Computed values

[harmonic transition-state theory on RPBE//rev-vdW-DF2] bond scission of adsorbed CH2CO that gives CHCO* and H* on rhodium (111): log10 of the forward rate constant in s⁻¹ (200 °C) = 10.6, log10 of the forward rate constant in s⁻¹ (300 °C) = 11.2, log10 of the forward rate constant in s⁻¹ (400 °C) = 11.6, log10 of the backward rate constant in s⁻¹ (300 °C, per site at unit coverages) = 7.2, log10 of the reaction probability per collision from the gas (300 °C) = -0.3
[harmonic transition-state theory on rev-vdW-DF2] bond scission of adsorbed AlH3Br that gives AlH3* and Br* on molybdenum (110) (remark: this method missed its lab check on barriers; a bond is so stretched that an adsorbate may be little more than its pieces; no saddle, as the path falls straight to the products; further bonds break past the saddle): log10 of the forward rate constant in s⁻¹ (200 °C) = 11.6, log10 of the forward rate constant in s⁻¹ (300 °C) = 11.9, log10 of the forward rate constant in s⁻¹ (400 °C) = 12.0
[harmonic transition-state theory on r²SCAN+rVV10//rev-vdW-DF2] CHCCHCHC* → CCHCHC* + CH* on Ru(10-11) (remark: the same calculation in rev-vdW-DF2 missed its lab check on barriers): log10 of the forward rate constant in s⁻¹ (200 °C) = 7.3, log10 of the forward rate constant in s⁻¹ (300 °C) = 8.3, log10 of the forward rate constant in s⁻¹ (400 °C) = 9.0, log10 of the backward rate constant in s⁻¹ (300 °C, per site at unit coverages) = -2.4
[harmonic transition-state theory on optB88-vdW//rev-vdW-DF2] dissociation of adsorbed CH3N into adsorbed CH3 and an adsorbed N atom on Si-terminated PtSi(011) (axes b < a < c) (remark: the same calculation in rev-vdW-DF2 missed its lab check on barriers; the surface itself rearranges): log10 of the forward rate constant in s⁻¹ (200 °C) = -11.8, log10 of the forward rate constant in s⁻¹ (300 °C) = -7.5, log10 of the forward rate constant in s⁻¹ (400 °C) = -4.4, log10 of the backward rate constant in s⁻¹ (300 °C, per site at unit coverages) = -8.7